hybrid DFT (HSE06) gives a F–F defect pair (F_{O}–F_{O}) in HfO₂ (#29) (charge -1, spin 1/2, on the O site with 3 Hf at a mean 2.10 Å and the O site with 4 Hf at a mean 2.18 Å, about C1 symmetry, nucleus: F with 3 Hf at 2.19 to 2.35 Å, 1 F at 2.24 Å and 3 O at 2.40 to 2.47 Å, part of the defect, 5.13 Å from the atom with the most spin) (remark: this charge is never the stable one; the electron may be partly the host's own) a ∫(ρ↑ − ρ↓) dV over the atom's Voronoi cell of 0.001 electrons.